We ran rev-vdW-DF2 on an ordered monolayer of the phosphonic acid C11H25O4P (R-PO(OH)2 → RPO3H* + H*, R = 11-hydroxyundecyl, H* on a surface anion) on bare rutile TiO2(110) (5.23 molecules per nm², 2 per cell) (remark: this kind of calculation missed its lab check; sensitive to the slab's thickness; such changes were mostly too negative; not every molecule is bonded to the surface; protons moved, so the layer isn't quite the equation's product) and found that its change in work function on coating (the step in the vacuum level, with no band bending) is -0.24 eV.

When a surface Zn atom (bonded to 3 O, and to F of the adsorbate; level with the adsorbate-free surface's top heavy atom; Zn-O 1.89 to 2.02 Å, Zn-adsorbate F 2.07 Å) beside reacted HF (split into F (on Zn) and H (on O)) on bare wurtzite ZnO(10-10) (coverage 0.75 per nm²) is calculated with HSE06 ΔSCF on r2SCAN+rVV10 geometries (remark: its lab check passed, but had no case like this; its calibration, in a metal, may not carry over; other products may be lower), the core-level Zn 2p3/2 binding energy (from the vacuum level of the adsorbate-free surface, calibrated to one measured line) is 1026.49 eV.

We ran rev-vdW-DF2 on SiH3Cl adsorbed on Ru/Si-terminated CsCl-type RuSi(110) precovered with 3.1 PF3 per nm² (0.97 nm² cell) (remark: this method missed its lab check on clean surfaces; it may split as it lands; an adsorbed state may be short-lived) and found that its change in adsorption energy from the clean surface (positive if weaker) is 0.36 eV.

When W on In's site next to a vacancy of Zn in InGaZnO4 [P2/m] (Ga and Zn ordered in rows, charge 0, spin 1/2, on the In site with 6 O at a mean 2.19 Å, about C1 symmetry, nucleus: W with 7 O at 1.87 to 2.60 Å, part of the defect and with the most spin) is calculated with DD-PBE0 on HSE06 geometries (remark: transition-metal guests' couplings missed their lab check; sensitive to the k-mesh; much of the isotropic part may be the PAW potential's error; the PAW potential made test molecules' isotropic parts too large; the orbital term is left out, and may be large; the isotropic part lacks core polarization), the isotropic ¹⁸³W hyperfine coupling a is -191 MHz.

When interstitial O near the interface of orthorhombic Hf0.5Zr0.5O2(100) on amorphous Al2O3 (4.7 Å into the orthorhombic Hf0.5Zr0.5O2 from interface 2, bonded to 1 Hf + 2 Zr at charge 0, bonded to 2 Hf + 2 Zr at charge -2, Fermi level at the VBM of orthorhombic Hf0.5Zr0.5O2, against O2 molecules) is calculated with DFT-HSE06 (remark: one site in one model; the defect moves or rebonds away from this site; not checked against measurements), the formation energy (charge 0) is 1.64 eV.

When the reaction Ru(CH2CHCHCH2)(PhEt)* → Ru(CH2CHCCH2)(PhEt)* + H* on Ru(10-15) precovered with 11.8 H per nm² (1.69 nm² cell, PhEt: ethylbenzene) is calculated with harmonic transition-state theory on RPBE//rev-vdW-DF2 (remark: may be too fast, as any rise to the separated fragments isn't counted), the log10 of the reaction probability per collision from the gas (300 °C, if the layer doesn't block it) is -12.1.

We ran DFT-HSE06 on a carbon–tantalum defect pair (C(O)–Ta(Hf)) in polar orthorhombic HfO2 [#29] (charge 0, spin 1/2, on the O site with 3 Hf at a mean 2.10 Å, about C1 symmetry, nucleus: Ta with 1 C at 1.96 Å and 6 O at 2.04 to 2.25 Å, part of the defect, 1.96 Å from the atom with the most spin) (remark: this charge is never the stable one; the electron may be partly the host's own) and found that its net spin on the atom (in its Voronoi cell) is 0.076 electrons, its net s spin on the atom (in its PAW sphere) is 0.002 electrons, its net p spin on the atom (in its PAW sphere) is 0.001 electrons, its net d spin on the atom (in its PAW sphere) is 0.074 electrons and its net f spin on the atom (in its PAW sphere) is 0.007 electrons.

We ran rev-vdW-DF2 on scission of surface-bound COOH into surface-bound CO and OH on Ir(100) and found that its C-O distance in the transition state (breaking bond) is 1.69 Å, its magnitude of the transition state's imaginary frequency (rigid slab) is 263 cm-1, its net Bader charge on the adsorbate in the transition state is -0.34 e and its zero-point correction to the forward barrier is -0.08 eV.